Simulation summary

Crystal & System & Functional & Remark & Result \\
\hline
amorphous phase of InGaZnO₄ (3 K/ps quench) & O atom (bonded to 2 In and 2 Ga; to 2 In and 1 Ga without the defect; 2.84 Å from the defect) at interstitial H (charge -1; as a hydroxyl; nearest metals Ga at 2.4 Å, In at 2.5 Å, Zn at 2.6 Å, In at 2.6 Å and Ga at 3.5 Å) & DFT-r2SCAN & such values missed their lab check; a learned potential made the glass; metals trap two of the electrons, and in HSE06 such forms are almost never as stable as charge +1; includes a lasting rearrangement of the glass & C_Q(¹⁷O) 1.71 MHz; quadrupole asymmetry parameter η 0.68 \\
baddeleyite-type hafnia & Bᵢ defect, charge +1, atom: O with 1 B at 1.41 Å and 3 Hf at 2.15 to 2.30 Å, 1.4 Å from the defect & PBEsol ΔSCF on r2SCAN geometries & such values missed their lab check & O 1s core-level shift relative to the same site in the perfect crystal 2.00 eV; O 1s core-level binding energy shift relative to the average over O sites in the perfect crystal 1.76 eV \\